Formula, Space group, System, Method, Result
cubic AuPdTlZr, "F4̄3m, no. 216", -, LAK, density of states within about 0.2 eV of the Fermi level 0.388 states/eV per atom; mean Fermi velocity 6.606 10⁵ m/s
inverse Heusler Ti2FeGa, F-43m, -, DFT-PBEsol, density of states within about 0.2 eV of the Fermi level 1.633 states/eV per atom; mean Fermi velocity 1.546 10⁵ m/s
tetragonal CoMoNbTi, "P4mm, no. 99", on the lattice of HfTiMoCo, DFT-PBEsol, density of states within about 0.2 eV of the Fermi level 0.861 states/eV per atom; mean Fermi velocity 2.420 10⁵ m/s
CdSn2As2, R-3m, -, DFT-PBEsol, density of states within about 0.2 eV of the Fermi level 0.282 states/eV per atom
trigonal Ir₂Ni, "P3̄m1, no. 164", "+1.5% biaxial strain in the (11-20) plane, other dimensions held", DFT-r2SCAN, "density of states within about 0.2 eV of the Fermi level 1.237 states/eV per atom; mean Fermi velocity 4.093 10⁵ m/s; energy relative to the unstrained cell 13.75 meV/atom; mean in-plane stress, positive in tension 10.60 GPa"
rhombohedral CCuN₂, "R3̄m, no. 166", -, vdW-DF3-opt1, density of states within about 0.2 eV of the Fermi level 0.493 states/eV per atom; mean Fermi velocity 3.857 10⁵ m/s
trigonal HfS₂TaTe₂, "P3m1, no. 156", -, vdW-DF, density of states within about 0.2 eV of the Fermi level 0.564 states/eV per atom
NbMo2S3Se3, P3m1, -, r2SCAN+D3(BJ), density of states within about 0.2 eV of the Fermi level 0.303 states/eV per atom